Computed values

At the B3LYP-D4/C-PCM level, the first transition state in the aqueous cleavage of the Ti-N bond of Ti(OH)3-NHTi(OH)3 (a cluster model of the oxidised surface of a nitride of Ti) by HO2⁻ (keeping its O-O bond) (3 further explicit waters, etchant at 1 mol/L, a path on which the metal first binds the new group; at this point: Ti-O forms) shows an imaginary-mode frequency νi (magnitude) of 51 cm-1 and a bond angle between the attacking and departing groups of 72 °.
At the ωB97X-D3(BJ) level, the transition state of the gas-phase oxygen transfer Ir(hfac)(CO) + N2O → IrO(hfac)(CO) + N2 (triplet path; hfac: hexafluoroacetylacetonate) shows an absolute frequency of the imaginary mode of 269 cm-1, an Ir–N bond length (additional bond between the reactants) of 2.37 Å, a Mayer bond order of the extra iridium–nitrogen bond connecting the two reactant fragments of 0.36, a Hirshfeld fragment charge (first reactant) of 0.25 e and a total spin population on the atoms of the first reactant of 0.99.
At the ωB97X-D3(BJ) level, the transition state of the gas-phase protolysis Ir(acac)3 + HI → Ir(acac)2I + Hacac (singlet path; Hacac: acetylacetone (enol), acac: acetylacetonate) shows an absolute frequency of the imaginary mode of 124 cm-1 and a Hirshfeld fragment charge (first reactant) of 0.36 e.
According to ωB97X-D3(BJ), the transition state of the gas-phase protolysis Ru(Me-amd)2(CO)2 + CH3OH → Ru(Me-amd)(CH3O)(CO)2 + HMe-amd (singlet path; HMe-amd: N,N'-dimethylacetamidine, Me-amd: N,N'-dimethylacetamidinate) has an absolute frequency of the imaginary mode of 126 cm-1 and a Hirshfeld fragment charge (first reactant) of 0.07 e.
According to ωB97X-D3(BJ), the transition state of the gas-phase ligand exchange ReF6 + SiCl4 → ReClF5 + SiCl3F (doublet path) has an absolute frequency of the imaginary mode of 70 cm-1, a Hirshfeld fragment charge (first reactant) of -0.05 e and a total spin population on the atoms of the first reactant of 0.99.
According to ωB97X-D3(BJ), the transition state for the gas-phase protolysis reaction B(CH₃)₂(NH₂) + NH₃ → B(CH₃)(NH₂)₂ + CH₄ (singlet PES) has an absolute frequency of the imaginary mode of 1542 cm-1, a B–H bond length (additional bond between the reactants) of 1.51 Å, a Mayer bond order of the extra boron–hydrogen bond connecting the two reactant fragments of 0.17 and a Hirshfeld fragment charge (first reactant) of -0.15 e.
At the ωB97X-D3(BJ) level, the transition state of the gas-phase ligand exchange Sn(N(CH3)2)4 + Si2H6 → SnH(N(CH3)2)3 + CH3N(CH3)SiH2SiH3 (singlet PES) shows an absolute frequency of the imaginary mode of 87 cm-1, a Sn–Si bond length (additional bond between the reactants) of 3.04 Å, a Mayer bond order of the extra tin–silicon bond connecting the two reactant fragments of 0.14 and a Hirshfeld fragment charge (first reactant) of 0.21 e.
At the ωB97X-D3(BJ) level, the saddle point of the gas-phase AlH(CH₃)₂ + (CH₃)₃CNH₂ → Al((CH₃)₃CNH)(CH₃)₂ + H₂ protolysis step (singlet PES) shows an absolute frequency of the imaginary mode of 1278 cm-1, an Al–H bond length (additional bond between the reactants) of 1.81 Å, a Mayer bond order of the extra aluminum–hydrogen bond connecting the two reactant fragments of 0.24 and a Hirshfeld fragment charge (first reactant) of -0.02 e.
At the ωB97X-D3(BJ) level, the transition state for gas-phase ligand exchange between ReF₆ and BH₃ to give ReHF₅ and BH₂F (doublet path, step 2 of 2) shows an absolute frequency of the imaginary mode of 138 cm-1, a Hirshfeld fragment charge (first reactant) of -0.10 e and a total spin population on the atoms of the first reactant of 1.01.
At the ωB97X-D3(BJ) level, the transition state of the gas-phase oxidative addition Cu(hfac) + SiH2Cl2 → Cu(SiH2Cl)(hfac)Cl (triplet path; hfac: hexafluoroacetylacetonate) shows an absolute frequency of the imaginary mode of 45 cm-1, a Cu–Cl bond length (additional bond between the reactants) of 2.89 Å, a Mayer bond order of the extra copper–chlorine bond connecting the two reactant fragments of 0.14, a Hirshfeld fragment charge (first reactant) of 0.28 e and a total spin population on the atoms of the first reactant of 0.97.
At the ωB97X-D3(BJ) level, the transition state of the gas-phase oxidative addition Mo(EtCp)2 + H2O → MoH(EtCp)2(OH) (via the spin-triplet route) shows an absolute frequency of the imaginary mode of 877 cm-1, a Hirshfeld fragment charge (first reactant) of 0.35 e and a total spin population on the atoms of the first reactant of 1.69.
At the ωB97X-D3(BJ) level, the transition state of the gas-phase abstraction WH2Cp2 + Br → WHCp2 + HBr (doublet path) shows an absolute frequency of the imaginary mode of 152 cm-1, a W–Br bond length (additional bond between the reactants) of 3.73 Å, a Mayer bond order of the extra tungsten–bromine bond connecting the two reactant fragments of 0.13, a Hirshfeld fragment charge (first reactant) of 0.50 e and a total spin population on the atoms of the first reactant of 1.01.
At the ωB97X-D3(BJ) level, the transition state of the gas-phase oxidative addition Ru(CH2CHCH2)2 + H2O → RuH(CH2CHCH2)2(OH) (singlet path) shows an absolute frequency of the imaginary mode of 977 cm-1 and a Hirshfeld fragment charge (first reactant) of 0.19 e.
At the B3LYP-D4/C-PCM level, the transition state in the aqueous cleavage of the W-O bond of WO2(OH)-OWO2OH (a cluster model of WO3) by OH⁻ (2 further explicit waters, etchant at 1 mol/L, hydrolysis; at this point: W-O breaks) shows an imaginary-mode frequency νi (magnitude) of 46 cm-1.
At the ωB97X-D3(BJ) level, the transition state for the gas-phase protolysis reaction Ta(CH₃O)₅ + HCl → Ta(CH₃O)₄Cl + CH₃OH (singlet PES) shows an absolute frequency of the imaginary mode of 86 cm-1 and a Hirshfeld fragment charge (first reactant) of 0.29 e.
According to B3LYP-D4/C-PCM, the second transition state in the aqueous cleavage of the Ga-O bond of Ga(OH)2(H2O)-OSn(OH)3 (a cluster model of an oxide of In, Ga, Zn or Sn, such as IGZO or ITO) by HF (3 further explicit waters, etchant at 1 mol/L, a path on which the metal first binds the new group; at this point: Ga-O breaks) has an imaginary-mode frequency νi (magnitude) of 34 cm-1.
At the ωB97X-D3(BJ) level, the transition state of the gas-phase oxidative addition Ru(dmbd)(CO)2 + H2S → RuH(dmbd)(SH)(CO)2 (singlet path; dmbd: 2,3-dimethylbutadiene) shows an absolute frequency of the imaginary mode of 656 cm-1 and a Hirshfeld fragment charge (first reactant) of 0.16 e.
At the ωB97X-D3(BJ) level, the transition state for gas-phase ligand exchange between TiF₄ and Ga(CH₃)₃ to give Ti(CH₃)F₃ and Ga(CH₃)₂F (singlet pathway, elementary step 1 of 2) shows an absolute frequency of the imaginary mode of 50 cm-1 and a Hirshfeld fragment charge (first reactant) of -0.16 e.
According to ωB97X-D3(BJ), the transition state for the gas-phase protolysis reaction VOCl₃ + HCOOH → VO(HCOO)Cl₂ + HCl (singlet PES) has an absolute frequency of the imaginary mode of 122 cm-1 and a Hirshfeld fragment charge (first reactant) of -0.01 e.
At the ωB97X-D3(BJ) level, the transition state of the gas-phase ligand exchange RhCl3 + BBr3 → RhBrCl2 + BBr2Cl (singlet path, step 2 of 2) shows an absolute frequency of the imaginary mode of 17 cm-1, a Rh–Br bond length (additional bond between the reactants) of 2.51 Å, a Mayer bond order of the extra rhodium–bromine bond connecting the two reactant fragments of 0.61 and a Hirshfeld fragment charge (first reactant) of -0.09 e.
According to B3LYP-D4/C-PCM, the third transition state in the aqueous cleavage of the Sn-O bond of Sn(OH)3-OSn(OH)3 (a cluster model of SnO2) by HF2⁻ with NH4⁺ (3 further explicit waters, etchant at 1 mol/L, its parts already together, a path on which the metal first binds the new group; at this point: Sn-O breaks) has an imaginary-mode frequency νi (magnitude) of 94 cm-1.
At the ωB97X-D3(BJ) level, the transition state for the gas-phase protolysis reaction SiH(CH₃)₂(OH) + H₂O → SiH(CH₃)(OH)₂ + CH₄ (singlet PES) shows an absolute frequency of the imaginary mode of 1345 cm-1, a Si–H bond length (additional bond between the reactants) of 1.83 Å, a Mayer bond order of the extra silicon–hydrogen bond connecting the two reactant fragments of 0.15 and a Hirshfeld fragment charge (first reactant) of -0.03 e.
According to ωB97X-D3(BJ), the transition state of the gas-phase reaction Ru(cyclo[CHCHCHCHN])(EtCp) + Si(CH3)(OSiH3)3 → Ru(cyclo[CHCHCHCHN])(CH3) + Si(OSiH3)3(cyclo[C(CH2CH3)CHCHCHCH]) (singlet path, step 2 of 2; second reactant: a molecular model of a methyl; surface modeled: a low-k organosilicate) has an absolute frequency of the imaginary mode of 122 cm-1, a Ru–Si bond length (additional bond between the reactants) of 2.73 Å, a Mayer bond order of the extra ruthenium–silicon bond connecting the two reactant fragments of 0.28 and a Hirshfeld fragment charge (first reactant) of 0.25 e.
At the ωB97X-V level, the gas-phase abstraction TS connecting the reactants RuCl₂(CO)₃ + CH₃ to the products RuCl(CO)₃ + CH₃Cl (doublet-state reaction) shows an absolute frequency of the imaginary mode of 683 cm-1, a Ru–C bond length (additional bond between the reactants) of 2.51 Å, a Mayer bond order of the extra ruthenium–carbon bond connecting the two reactant fragments of 0.37, a Hirshfeld fragment charge (first reactant) of -0.13 e and a total spin population on the atoms of the first reactant of 0.79.
According to ωB97X-D3(BJ), the transition state of the gas-phase ligand exchange Ta(CH3)3Cl2 + GeH4 → TaH(CH3)3Cl + GeH3Cl (singlet path) has an absolute frequency of the imaginary mode of 188 cm-1, a Ta–Ge bond length (additional bond between the reactants) of 3.34 Å, a Mayer bond order of the extra tantalum–germanium bond connecting the two reactant fragments of 0.17 and a Hirshfeld fragment charge (first reactant) of -0.05 e.
At the ωB97X-D3(BJ) level, the transition state of the gas-phase abstraction Cu(P(CH3)3)Cp + OH → Cu(P(CH2)(CH3)2)Cp + H2O (doublet-state reaction) shows an absolute frequency of the imaginary mode of 252 cm-1, a Cu–O bond length (additional bond between the reactants) of 2.20 Å, a Mayer bond order of the extra copper–oxygen bond connecting the two reactant fragments of 0.31, a Hirshfeld fragment charge (first reactant) of 0.11 e and a total spin population on the atoms of the first reactant of 0.96.
At the ωB97X-D3(BJ) level, the transition state for the gas-phase protolysis reaction ZrCl₃F + HF → ZrCl₂F₂ + HCl (singlet PES) shows an absolute frequency of the imaginary mode of 499 cm-1 and a Hirshfeld fragment charge (first reactant) of 0.04 e.
According to ωB97X-D3(BJ), the transition state of the gas-phase ligand exchange TaCp(CO)4 + AlCl3 → TaCl(CO)4 + AlCpCl2 (singlet pathway, elementary step 1 of 2) has an absolute frequency of the imaginary mode of 115 cm-1 and a Hirshfeld fragment charge (first reactant) of 0.24 e.
At the ωB97X-D3(BJ) level, the transition state of the gas-phase abstraction YCl3 + SiCl3 → YCl2 + SiCl4 (doublet path) shows an absolute frequency of the imaginary mode of 106 cm-1, an Y···Cl separation in the shorter of the additional bonds joining the reactants of 2.68 Å, a bond order (Mayer) of the shorter extra yttrium–chlorine bond joining the two reactants of 0.47, an Y–Cl bond length for the longer additional bond between the two reactants of 2.86 Å, a Mayer BO (Y-Cl, longer additional reactant–reactant bond) of 0.29 and a Hirshfeld fragment charge (first reactant) of -0.08 e.
According to ωB97X-D3(BJ), the transition state of the gas-phase protolysis TiBr3Cl + HCl → TiBr2Cl2 + HBr (singlet path) has an absolute frequency of the imaginary mode of 472 cm-1 and a Hirshfeld fragment charge (first reactant) of -0.04 e.
According to ωB97X-D3(BJ), the transition state for gas-phase ligand exchange between SiH(OCH₃)₃ and AlH₃ to give SiH₂(OCH₃)₂ and AlH₂(CH₃O) (singlet PES) has an absolute frequency of the imaginary mode of 75 cm-1, a Si–Al bond length (additional bond between the reactants) of 2.85 Å, a Mayer bond order of the extra silicon–aluminum bond connecting the two reactant fragments of 0.16 and a Hirshfeld fragment charge (first reactant) of -0.03 e.
According to B3LYP-D4/C-PCM, the second transition state in the aqueous cleavage of the Hf-N bond of Hf(OH)3-NH2 (a cluster model of the oxidised surface of a nitride of Hf) by HF with H3O⁺ (3 further explicit waters, etchant at 1 mol/L, its parts already together, a path on which the metal first binds the new group; at this point: Hf-N breaks) has an imaginary-mode frequency νi (magnitude) of 165 cm-1.